Calculated properties

Fe4PtNi, (110) film, about 8 Å thick (on the ordered crystal's own axes), with Co for the outermost Fe by r²SCAN → density of electronic states g(E) within roughly 0.2 eV on either side of the Fermi level 0.651 states/eV per atom, spin polarisation of the electronic states near the Fermi level -53.62 %, largest single-site spin moment (m_max) 3.086 μB
Pt2TaSSe5 in Cm, #8, sheet, 2 layers by LDA → density of electronic states g(E) within roughly 0.2 eV on either side of the Fermi level 0.445 states/eV per atom
intermetallic Sc3Ru2Ni(110) surface in P4/mmm, #123, 6.7 Å film by PBEsol → density of electronic states g(E) within roughly 0.2 eV on either side of the Fermi level 0.827 states/eV per atom
barium ruthenium arsenide BaRu2As2, (101) film, about 8 Å thick (on the ordered crystal's own axes), with P for the outermost As by PBEsol → density of electronic states g(E) within roughly 0.2 eV on either side of the Fermi level 0.849 states/eV per atom
intermetallic La2Ni(110) surface in C2/m, #12, 14.0 Å film by HISS → density of electronic states g(E) within roughly 0.2 eV on either side of the Fermi level 0.899 states/eV per atom
barium silver indium selenide BaAg2InSe4 in I-42m, #121 by r2SCAN-L → density of electronic states g(E) within roughly 0.2 eV on either side of the Fermi level 0.342 states/eV per atom
Ti2NAs(11-20) surface in R3m, #160, 9.4 Å film by HSE06 → density of electronic states g(E) within roughly 0.2 eV on either side of the Fermi level 0.305 states/eV per atom
magnesium iridium phosphide MgIrP in Pnma, #62, (100) facet, 12.7 Å film by PBEsol (remark: doubtful) → density of electronic states g(E) within roughly 0.2 eV on either side of the Fermi level 0.422 states/eV per atom
magnesium nickel arsenide Mg2Ni3As in P6_3/mmc, #194, (10-10) facet, 12.9 Å film by HSE06 → density of electronic states g(E) within roughly 0.2 eV on either side of the Fermi level 0.410 states/eV per atom
intermetallic Mg4NbPd5 in P4/mmm, #123 by HSE06 → density of electronic states g(E) within roughly 0.2 eV on either side of the Fermi level 0.314 states/eV per atom
intermetallic SrPtGa3 in I4mm, #107 by HSE06 → density of electronic states g(E) within roughly 0.2 eV on either side of the Fermi level 0.354 states/eV per atom
TiVRuSn in F-43m, (110) surface, 11.1 Å film by r2SCAN+D3(BJ) → density of electronic states g(E) within roughly 0.2 eV on either side of the Fermi level 0.355 states/eV per atom, spin polarisation of the electronic states near the Fermi level 81.69 %, largest single-site spin moment (m_max) 2.611 μB